DFT results

When a neutral Co-on-Si antisite in fluorite-type CoSi2 (space group Fm-3m) (48-atom cell) is calculated with DFT (PBE), the average outward displacement of the defect's nearest neighbors is -0.003 Å and the maximum host-atom displacement is 0.019 Å.

We ran DFT (PBE) on the neutral Hg vacancy in CdHgSSe (space group P3m1) (periodic cell with 36 atoms) and found that its average outward displacement of the defect's nearest neighbors is -0.214 Å and its maximum host-atom displacement is 0.270 Å.

When a neutral Si vacancy (6-fold site) in GeSi5N8 (space group R-3m) (28-atom cell) is calculated with DFT (PBE), the average outward displacement of the defect's nearest neighbors is 0.149 Å and the maximum host-atom displacement is 0.243 Å.

We ran r2SCAN meta-GGA on the neutral Mg vacancy in Li2MgPb (space group Fm-3m) (periodic cell with 32 atoms) and found that its average outward displacement of the defect's nearest neighbors is -0.203 Å and its maximum host-atom displacement is 0.203 Å.

When the neutral As vacancy (next to 2 B and 2 Ga) in GaAl2B2As5 (space group Imm2) (periodic cell with 50 atoms) is calculated with DFT (PBEsol), the average outward displacement of the defect's nearest neighbors is -0.108 Å and the maximum host-atom displacement is 0.607 Å.

We ran r2SCAN+D3(BJ) on the neutral Se vacancy (site 1 of 3) in W2SSe3 (space group P3m1) (periodic cell with 24 atoms) and found that its average outward displacement of the defect's nearest neighbors is -0.076 Å and its maximum host-atom displacement is 0.093 Å.

We ran r2SCAN meta-GGA on the neutral Al vacancy in TiNbRu4Al2 (space group R-3m) (periodic cell with 32 atoms) and found that its average outward displacement of the defect's nearest neighbors is 0.010 Å and its maximum host-atom displacement is 0.037 Å.

We ran DFT (PBE) on the neutral As vacancy in Al3N2As (space group Imm2) (periodic cell with 30 atoms) and found that its average outward displacement of the defect's nearest neighbors is -0.146 Å and its maximum host-atom displacement is 0.372 Å.

We ran PBE+D3(BJ) on the neutral Mo vacancy (site 3 of 4) in Mo4S4Se3Te (space group P3m1) (periodic cell with 36 atoms) and found that its average outward displacement of the defect's nearest neighbors is 0.020 Å and its maximum host-atom displacement is 0.184 Å.

When a neutral C vacancy in Nb2CN (space group R-3m) (28-atom cell) is calculated with r2SCAN meta-GGA, the average outward displacement of the defect's nearest neighbors is -0.040 Å and the maximum host-atom displacement is 0.067 Å.

When the neutral Te vacancy in W2Se3Te (space group P-1) (periodic cell with 24 atoms) is calculated with rev-vdW-DF2, the average outward displacement of the defect's nearest neighbors is -0.113 Å and the maximum host-atom displacement is 0.153 Å.

We ran DFT (PBE) on a neutral Zn-on-Mg antisite defect in MgCdZnTe3 (space group P3m1) (periodic cell with 24 atoms) and found that its average outward displacement of the defect's nearest neighbors is -0.096 Å and its maximum host-atom displacement is 0.123 Å.